{"compound": "hexagonal HgRhCaH", "space_group": "P-6m2", "method": "a learned potential, which relaxed it where DFT didn't", "volume from machine-learning force field relaxation without DFT refinement [Å³ per atom]": 16.66, "formation energy ΔEf predicted by a machine-learned interatomic potential (MLIP) for its own relaxed structure [eV per atom]": -0.450, "energy above hull after MLIP-only relaxation [meV/atom]": 42}
{"compound": "hexagonal Ir3YSi2", "space_group": "P6/mmm", "method": "a learned potential, which relaxed it where DFT didn't", "volume from machine-learning force field relaxation without DFT refinement [Å³ per atom]": 15.90, "formation energy ΔEf predicted by a machine-learned interatomic potential (MLIP) for its own relaxed structure [eV per atom]": -0.929, "energy above hull after MLIP-only relaxation [meV/atom]": 70}